| crystal | space group | case | theory | remark | apparent carrier concentration from the magnitude of the mean Hall coefficient at 295 K [×10²² cm⁻³] | μH/λ at 295 K (mean free path λ in nm) [cm2/V·s] |
|---|---|---|---|---|---|---|
| MnP-type palladium monosilicide | - | relaxed using the r2SCAN functional, b the shortest axis and c the longest | HSE06 + Boltzmann transport with a constant mean free path | the same calculation in r2SCAN missed its lab check | 5.91 | 0.771 |
| YPdZn | P-62m | after r2SCAN structural relaxation | LAK + Boltzmann transport with a constant mean free path | the same calculation in r2SCAN missed its lab check; so anisotropic that a polycrystal's value can lie far from the mean | 4.48 | 0.945 |
| NaPt3B | P6/mmm | after r2SCAN structural relaxation | r²SCAN + Boltzmann transport with a constant mean free path | this method missed its lab check; the bands' parts of the mean Hall coefficient nearly cancel, so unequal scattering could change even its sign | 14.8 | 0.316 |
| ReGe2 | C2/m | r2SCAN structure, axes b < c < a | r²SCAN + Boltzmann transport with a constant mean free path | this method missed its lab check; the bands' parts of the mean Hall coefficient nearly cancel, so unequal scattering could change even its sign; so anisotropic that a polycrystal's value can lie far from the mean | 2.01 | 0.836 |
| Ni8Bi8SI | P4 | after r2SCAN structural relaxation | r²SCAN + Boltzmann transport with a constant mean free path | this method missed its lab check; so anisotropic that a polycrystal's value can lie far from the mean | 1.46 | 1.50 |
| Ni2SnP | Pnma | r2SCAN structure, axes b < c < a | PBEsol + Boltzmann transport with a constant mean free path | the same calculation in r2SCAN missed its lab check; so anisotropic that a polycrystal's value can lie far from the mean | 5.31 | 0.776 |
| K | Cmcm | r2SCAN structure, axes a < b < c | HSE06 + Boltzmann transport with a constant mean free path | the same calculation in r2SCAN missed its lab check; in the main functional it relaxed into a higher symmetry | 1.29 | 2.10 |
| Ni3InN | Pm-3m | after r2SCAN structural relaxation | r²SCAN + Boltzmann transport with a constant mean free path | this method missed its lab check | 0.953 | 3.20 |
| Li3Tl | Fm-3m | after r2SCAN structural relaxation | r²SCAN with spin–orbit coupling + Boltzmann transport with a constant mean free path | the same calculation in r2SCAN missed its lab check | 9.97 | 0.566 |
| BiRe2O6 | C2/c | r²SCAN geometry, b < c < a setting | HSE06 + Boltzmann transport with a constant mean free path | the same calculation in r2SCAN missed its lab check; so anisotropic that a polycrystal's value can lie far from the mean | 0.674 | 3.00 |
| B1 yttrium phosphide | - | after r2SCAN structural relaxation | r²SCAN + Boltzmann transport with a constant mean free path | this method missed its lab check; the bands' parts of the mean Hall coefficient nearly cancel, so unequal scattering could change even its sign | 0.375 | 1.62 |
| La3Sn7 | Cmmm | r2SCAN structure, axes a < c < b | r²SCAN + Boltzmann transport with a constant mean free path | this method missed its lab check; the bands' parts of the mean Hall coefficient nearly cancel, so unequal scattering could change even its sign | 2.94 | 0.877 |
| Mg2Tl | P-62m | after r2SCAN structural relaxation | r²SCAN + Boltzmann transport with a constant mean free path | this method missed its lab check | 5.23 | 0.751 |
| TaCoB2 | Pnma | relaxed using the r2SCAN functional, b the shortest axis and c the longest | r²SCAN + Boltzmann transport with a constant mean free path | this method missed its lab check; the bands' parts of the mean Hall coefficient nearly cancel, so unequal scattering could change even its sign | 1.21 | 1.75 |
| Zr2SbP | P6_3/mmc | after r2SCAN structural relaxation | PBEsol + Boltzmann transport with a constant mean free path | the same calculation in r2SCAN missed its lab check | 0.587 | 2.71 |
| LaGa2 | P6/mmm | r2SCAN structure | LAK + Boltzmann transport with a constant mean free path | the same calculation in r2SCAN missed its lab check; the lattice has imaginary phonons at 295 K in one or more functionals | 26.5 | 0.130 |